{"compound": "Cd2Au2ScY", "space_group": "P4/mmm", "system": "biaxial ε_∥ = +1.5%, (110) plane", "method": "SCAN", "mean density of states in a window of roughly ±0.2 eV centred on E_F [states/eV per atom]": 0.443}
{"compound": "Ga2In2AsSb3", "space_group": "R-3m", "system": "-2.25% uniaxial deformation along [0001]", "method": "LDA", "remark": "doubtful", "mean density of states in a window of roughly ±0.2 eV centred on E_F [states/eV per atom]": 0.598}
{"compound": "RuTi4", "space_group": "R-3m", "method": "r2SCAN", "mean density of states in a window of roughly ±0.2 eV centred on E_F [states/eV per atom]": 0.888}
{"compound": "shandite-type In2Ni3Se2", "system": "+0.5% uniaxial deformation along [1-100]", "method": "PBEsol", "mean density of states in a window of roughly ±0.2 eV centred on E_F [states/eV per atom]": 0.536, "strain-induced change in total energy [meV/atom]": 0.101, "σ_uniaxial (tensile > 0) [GPa]": 0.422}